DFT results

When C2H8Br2CdN4S2 [Pnma] is calculated with r²SCAN+rVV10, the E_hull is 68 meV per atom, the cohesive energy E_c is 3.75 eV per atom and the calculated density is 2.81 g/cm3. When triclinic Bi2O(SO4)2 [P-1] is calculated with r²SCAN, the mean Bi Bader volume is 18.5 Å³, the mean S Bader volume is 3.5 Å³ and the mean O Bader volume is 14.9 Å³. We ran r²SCAN on orthorhombic AcGa [Cmcm] and found that its 6d-projected electron count per Ac site in the occupied bands is 2.1, its occupied Ac 6d band center relative to the Fermi level is -1.80 eV, its 5f-projected electron count per Ac site in the occupied bands is 0.3, its occupied Ac 5f band center relative to the Fermi level is -1.99 eV, its 4s-projected electron count per Ga site in the occupied bands is 1.1 and its occupied Ga 4s band center relative to the Fermi level is -5.97 eV. We ran r²SCAN + spin-orbit coupling on C25H20N2O8 [P1] and found that its r2SCAN E_g w/ SOC is 1.85 eV.